Calculated properties

WB₂PSe₃ [P3̄m1, trigonal] was studied in r2SCAN+rVV10, where its net spin moment equals 0.0 Bohr magnetons per atom. Within r2SCAN, YbPt₅P [P4/mmm, tetragonal] is found to have a volume per atom of 16 Å^3/atom. Eu₂SeF₂ [I4/mmm, tetragonal] was studied in r2SCAN, where its density ρ equals 7.00 g/cc, its ΔE vs. competing phases equals 45 meV atom⁻¹ and its atomization energy per atom equals 5.07 eV atom⁻¹. Within r2SCAN, BaZnSbF [P4/nmm, tetragonal] is found to have a bulk modulus of 47 GPa. Within PBE, ReP₂ [Pnnm, orthorhombic] (no spin) is found to have a rigidity modulus of 121 GPa and a modulus of elasticity in tension of 301 GPa. Cs₂AgCl₄ [P4/mmm, tetragonal] was studied in r2SCAN+rVV10, where its net spin moment equals 0.0 Bohr magnetons per atom. Within r2SCAN+rVV10, CuCl2 [I-42d] is found to have a density ρ of 3.25 g/cc, a ΔE vs. competing phases of 103 meV atom⁻¹ and an atomization energy per atom of 2.95 eV atom⁻¹. Experiment gives CuCl2 (C2/m) a density of 3.386 g/cm³ and a cohesive energy of 192.4 kcal/mol (298 K). Co₇Ni [Im3̄m, cubic] was studied in r2SCAN, where its volume per atom equals 11 Å^3/atom.